## SnPtS2Se2 (Cm, no. 8)
PET-MAD-S 1.6+D3(BJ) (machine-learned potential) results
VRH shear modulus G: 23.98 GPa
Young's modulus (Voigt–Reuss–Hill average): 60.44 GPa
Voigt-Reuss-Hill Poisson ratio ν_VRH: 0.260

## CdIn2SnAsP3 (Cm, no. 8)
PET-OMat-S (machine-learned potential) results
VRH shear modulus G: 29.67 GPa
Young's modulus (Voigt–Reuss–Hill average): 75.16 GPa
mixing enthalpy with respect to I-42m CdIn2SnAs4 and I-42m CdIn2SnP4: 3.258 meV atom⁻¹
Voigt-Reuss-Hill Poisson ratio ν_VRH: 0.267
polycrystalline P-wave velocity: 4.402 km/s
S-wave velocity of the polycrystalline material: 2.483 km/s